* Ti2Pt3Zn (space group C2/m), (100) surface, 8.2 Å film: HSE magnetic moment 0.09 Bohr magnetons per atom
* tetragonal Rh5Ni (space group P4/mmm): SevenNet-l3i5 (machine-learned potential) B_0 246 GPa